Simulation summary

According to LDA, an orthorhombic GaTi3(100) slab (Pmmn) (9.2 Å film) has a WF of 4.51 eV.

At the r2SCAN level, the neutral O vacancy (Vac_O) (site 2 of 4) in rhombohedral V2ZnO4 (R3m) (28-atom cell) shows a mean outward relaxation of the nearest neighbours around the defect of -0.050 Å and a maximum displacement of a host atom from its unrelaxed position of 0.068 Å.

At the r2SCAN level, a neutral Al-on-B antisite defect (AlB) in trigonal AlGa4BP6 (P3m1) (48-atom cell) shows a maximum displacement of a host atom from its unrelaxed position of 0.251 Å.

At the HSE06 level, the neutral Sn vacancy (VSn) (12-fold site) in triclinic Sn7Pd4Sr3 (P-1) (28-atom cell, from the pure elements) (remark: doubtful: it includes the strain energy of another functional's geometry) shows an E_form of 1.03 eV.